Relaxed structures from a DFT study of In on Ga's site next to interstitial Ga in GaN (P63mc)

They can include metastable forms and reference structures, such as a clean host or a free molecule. Learned potentials proposed many of the starting structures, and made any amorphous part.

A periodic cell (Ga78InN78, charge +1), relaxed in r2SCAN:
157
Lattice="11.1433 -2.7573 5.1844 -1.5919 -8.2718 10.3687 6.3676 -5.5145 -10.3687" pbc="T T T"
N 7.974 -6.424 -8.427
Ga 6.392 -7.367 -7.818
N 6.404 -7.376 -5.877
N 9.561 -7.348 -5.801
N 12.734 -7.33 -5.754
N 4.789 -4.6 -5.843
Ga 4.761 -6.508 -5.365
Ga 6.374 -9.196 -5.195
Ga 7.963 -6.433 -5.223
Ga 11.133 -6.424 -5.161
N 4.719 -6.585 -3.469
N 6.453 -3.572 -3.445
N 7.949 -6.438 -3.261
N 3.186 -3.687 -3.29
N 6.366 -9.223 -3.236
N 9.542 -9.187 -3.225
N 12.715 -9.195 -3.24
N 15.926 -9.196 -3.221
N 11.131 -6.441 -3.222
Ga 4.823 -4.644 -3.093
Ga 6.329 -7.388 -2.718
Ga 7.962 -4.565 -2.735
Ga 4.764 -10.122 -2.598
Ga 7.964 -10.116 -2.593
Ga 11.132 -10.109 -2.591
Ga 14.305 -10.122 -2.642
Ga 9.539 -7.352 -2.598
Ga 12.724 -7.37 -2.606
Ga 15.924 -7.351 -2.617
Ga 5.911 -5.292 -1.247
N 14.283 -10.139 -0.712
N 12.74 -7.388 -0.657
N 7.738 -4.656 -0.676
N 11.264 -4.674 -0.679
N 6.369 -12.87 -0.633
N 4.768 -10.105 -0.642
N 7.948 -10.087 -0.642
N 11.126 -10.1 -0.637
N 3.153 -7.368 -0.645
N 6.296 -7.289 -0.631
N 9.545 -7.344 -0.633
N 3.203 -1.865 -0.63
Ga 14.308 -6.431 -0.073
Ga 4.782 -11.948 0.005
Ga 7.956 -11.936 -0.008
Ga 11.126 -11.93 0.005
Ga 14.322 -11.943 -0.009
Ga 6.355 -9.198 -0.009
Ga 9.548 -9.193 0.006
Ga 12.737 -9.212 -0.013
Ga 11.177 -6.472 0.007
In 9.549 -3.675 -0.001
Ga 1.612 -0.924 0.001
Ga 7.985 -6.495 0.077
N 4.799 -4.63 0.141
Ga 3.151 -3.67 0.097
Ga 4.598 -6.605 0.314
Ga 6.382 -3.462 0.311
N 7.972 -11.936 1.939
N 3.168 -9.192 1.938
N 6.385 -9.181 1.934
N 12.735 -9.202 1.946
N 9.558 -14.704 1.971
N 14.317 -11.966 1.95
N 4.784 -11.935 1.953
N 11.139 -11.944 1.957
N 9.552 -9.185 1.956
N 1.593 -6.44 1.973
N 7.961 -6.43 1.998
N 11.164 -6.445 1.961
N 3.119 -3.645 2.048
N 9.567 -3.688 2.11
N 4.749 -6.535 2.175
N 6.437 -3.617 2.175
Ga 6.387 -12.864 2.556
Ga 9.55 -12.859 2.595
Ga 12.729 -12.861 2.592
Ga 4.776 -10.08 2.551
Ga 7.965 -10.109 2.59
Ga 11.143 -10.109 2.591
Ga 14.324 -10.124 2.559
Ga 9.575 -7.358 2.612
Ga 12.763 -7.372 2.594
Ga 1.57 -4.604 2.637
Ga 4.755 -4.594 2.554
Ga 11.181 -4.616 2.634
Ga 3.181 -1.821 2.628
Ga 3.119 -7.403 2.703
Ga 6.393 -7.386 2.673
Ga 7.989 -4.609 2.713
Ga 6.38 -1.767 2.697
N 6.408 -12.872 4.501
N 9.557 -12.863 4.549
N 12.722 -12.877 4.542
N 1.619 -10.106 4.536
N 4.785 -10.053 4.481
N 7.96 -10.103 4.546
N 11.14 -10.109 4.541
N 12.759 -7.362 4.548
N 4.768 -4.599 4.544
N 14.327 -15.615 4.581
N 3.157 -7.367 4.622
N 6.385 -7.353 4.597
N 9.565 -7.354 4.552
N 1.587 -4.615 4.58
N 7.969 -4.61 4.631
N 11.166 -4.608 4.576
Ga 4.828 -11.897 5.02
Ga 12.736 -14.7 5.217
Ga 14.298 -11.974 5.175
Ga 7.977 -11.938 5.173
Ga 11.144 -11.944 5.18
Ga 3.198 -9.206 5.209
Ga 6.368 -9.189 5.197
Ga 9.555 -9.19 5.183
Ga 12.711 -9.194 5.2
Ga 7.976 -6.452 5.222
Ga 1.574 -6.44 5.225
Ga 4.771 -6.427 5.189
Ga 11.157 -6.448 5.194
Ga 3.187 -3.682 5.184
Ga 6.348 -3.681 5.184
Ga 9.569 -3.678 5.201
N 11.156 -11.943 7.127
N 6.361 -9.173 7.141
N 9.563 -9.184 7.13
N 11.14 -6.451 7.136
N 4.766 -6.43 7.145
N 12.73 -14.708 7.158
N 7.991 -11.933 7.153
N 3.192 -9.202 7.158
N 7.961 -6.453 7.152
N 1.584 -6.442 7.167
Ga 9.589 -12.882 7.758
Ga 12.735 -12.87 7.773
Ga 1.617 -10.138 7.786
Ga 4.786 -10.112 7.766
Ga 7.961 -10.065 7.752
Ga 11.135 -10.113 7.785
Ga -0.001 -7.367 7.787
Ga 3.184 -7.357 7.78
Ga 9.552 -7.352 7.784
Ga 6.357 -7.34 7.781
N 4.776 -10.083 9.745
N 11.132 -10.118 9.742
N 7.947 -9.963 9.686
N 3.175 -7.344 9.734
N 6.345 -7.315 9.733
N 9.557 -7.334 9.734
Ga 11.184 -11.957 10.381
Ga 3.169 -9.167 10.385
Ga 9.562 -9.159 10.377
Ga 6.361 -9.121 10.381
N 11.165 -11.967 12.335
N 6.372 -9.185 12.334
N 9.549 -9.205 12.33
Ga 7.958 -10.095 13.007
